DFT results

The band of the Si-O stretch of OH bonded to Si (mixed with the bend of OH bonded to Si; motion of the slab's own bonds; the higher in wavenumber of 2 such; one mode per cell) at the reacting site after the step O-H* + Si(nPr)Cl3 → O-Si(nPr)Cl2* + HCl on amorphous SiO2 surface with 4.1 OH groups per nm² (cell area 1.5 nm²) was studied in r2SCAN+rVV10 (remark: one small patch, and a learned potential made the glass; the product may have lower forms), where its mean length of the bonds involved in the stretch equals 1.627 Å, its Cartesian interatomic force constant along the bond equals 26.4 eV/Å² and its share of the assigned vibration in the band equals 45 %.